Calculated properties

La3Ag5 (Fdd2, no. 43) was studied in DFT-r2SCAN, where its volume equals 25.8 Å³/atom.
PuO2(OH)2 (C2/m, no. 12) was studied in r2SCAN+rVV10, where its volume equals 11.0 Å³/atom.
Rb6ZnTe4 (P63mc, no. 186) was studied in r2SCAN+rVV10, where its volume equals 42.5 Å³/atom.
Within r2SCAN+rVV10, C12H12CuN2O6S (C2/c, no. 15) is found to have a volume of 9.6 Å³/atom.
Ba3Rh7B2 (R-3m, no. 166) was studied in DFT-r2SCAN, where its volume equals 17.5 Å³/atom.
W3(PO4)2(P2O7)3 (P-3c1, no. 165) was studied in r2SCAN+rVV10, where its volume equals 13.4 Å³/atom.
Within r2SCAN+U, NiZrF6 (R-3, no. 148) is found to have a volume of 14.4 Å³/atom.
C13H11NO5S (P-1) was studied in r2SCAN+rVV10, where its volume equals 9.9 Å³/atom.
ScNi12 (I4/mmm) was studied in DFT-r2SCAN, where its volume equals 11.5 Å³/atom.
Within DFT-r2SCAN, ordered Rb1.5K0.5F3 (C2/m, no. 12) is found to have a volume of 22.8 Å³/atom.
Al3Si (Pm-3m) was studied in DFT-r2SCAN, where its volume equals 15.3 Å³/atom.
Within DFT-r2SCAN, Y3Ni2PdAl3 (P-62m, no. 189) is found to have a volume of 18.7 Å³/atom.